We ran GGA-PBEsol on HfSnSi2O8 in #119 (under biaxial strain of -1% in the (001) plane) and found that its elastic strain energy is 2.791 meV per atom and its direction-averaged in-plane stress σip (positive for tension) is -3.879 GPa.
We ran GGA-PBE on SnSrHf2O6 in #25 (remark: doubtful) and found that its c lattice constant is 4.238 Å.
We ran GGA-PBEsol on NaZnAs in #129 (+2.25% equibiaxial strain in (001), other strain components zero) and found that its avg. NN distance rNN is 2.751 Å, its min. As–1NN distance is 2.592 Å and its maximum first-shell As–neighbour separation r_max is 2.592 Å.
We ran MACE-MPA-0 (machine-learned potential) on CrMnO4 in #11 (uniaxially strained by +1.6% along [001], zero transverse strain) and found that its elastic strain energy is 1.927 meV per atom and its uniaxial normal stress (compression negative) is 3.545 GPa.
We ran DFT-LDA on AlTa2C3 in #63 and found that its mean atomic volume is 10.3 Å^3/atom.
When wurtzite gallium antimonide (under an applied pressure of 2 GPa) is calculated with PET-MAD-S 1.6 (machine-learned potential), the mean atomic volume is 27.9 Å^3/atom.
We ran GGA-PBE on Pd3Cu3Sn2 in R3m and found that its ρ is 9.932 g/cm^3, its avg. NN distance rNN is 2.640 Å, its unit-cell edge length a is 4.441 Å, its c lattice constant is 21.95 Å and its d_avg (Pd site to first-shell neighbours) is 2.889 Å.
We ran r2SCAN meta-GGA on LiOsCa2O6 in #225 and found that its formation enthalpy is -2.14 eV per atom.
When PtPdSi2 in Pmc21 (+3% biaxial strain in the (001) plane, other dimensions held) is calculated with GGA-PBEsol (remark: doubtful), the elastic strain energy is 30.75 meV per atom.
When ordered Hf0.5Zr0.5WRe in #44 is calculated with GGA-PBE, the N(E) within ~0.2 eV of EF is 0.637 states/eV per atom.
We ran GGA-PBE on Fe3Ni3B2 in #4 and found that its total magnetic moment per atom is 0.87 μB/atom.
When ZrSi4GeN8 in I-4 (+1.6% biaxial strain in the (001) plane, other dimensions held) is calculated with GFN1-xTB (tight binding) (remark: doubtful), the direction-averaged hole mass mh (harmonic mean) is 7.995 m₀.